DFT results

BiSbTe₄ in Cm, no. 8 (temperature: 600, bands: hse06, carriers: electrons, doping: 19) was studied in phonons at Γ and the response to a field (r²SCAN+rVV10), where its static dielectric constant used in AMSET equals 79.9 and its effective POP energy equals 11 meV.